r2SCAN+rVV10 shifted to the HSE06 gap run on CsBeScTe3 (Cmcm) finished: refractive index at 589 nm (along a) = 3.11, refractive index at 589 nm (along b) = 2.67, refractive index at 589 nm (along c) = 3.16
r2SCAN+rVV10 shifted to the HSE06 gap run on VAt2 (P-3m1) finished: refractive index at 589 nm (across c) = 2.40, refractive index at 589 nm (along c) = 2.29
r2SCAN shifted to the HSE06 gap run on La4CrOSe6 (Pmn2_1) finished: refractive index at 589 nm (along a) = 2.72, refractive index at 589 nm (along b) = 2.67, refractive index at 589 nm (along c) = 2.77
r2SCAN shifted to the HSE06 gap run on RaSrTa2O7 (Immm) finished: refractive index at 589 nm (along a) = 2.05, refractive index at 589 nm (along b) = 2.06, refractive index at 589 nm (along c) = 2.08
r2SCAN+rVV10 shifted to the HSE06 gap run on FrAgPuS3 (Cmcm) finished: refractive index at 589 nm (along a) = 3.03, refractive index at 589 nm (along b) = 2.36, refractive index at 589 nm (along c) = 3.99
r2SCAN shifted to the HSE06 gap run on RbNaLi6Si2O8 (C2/m) finished: refractive index at 589 nm (along b) = 1.60, refractive index at 589 nm (at 18° from a) = 1.61, refractive index at 589 nm (at 19° from c) = 1.61
r2SCAN+rVV10 shifted to the HSE06 gap run on Rb3DyHo2S6 (C2/m) finished: refractive index at 589 nm (perpendicular to the ab plane) = 2.17, refractive index at 589 nm (along b) = 2.28, refractive index at 589 nm (along a) = 2.28
r2SCAN+U+rVV10 shifted to the HSE06 gap run on LiVCl4 (P-1) finished: refractive index at 589 nm (at 62° from a) = 1.84, refractive index at 589 nm (at 28° from a) = 1.95, refractive index at 589 nm (at 28° from b) = 2.07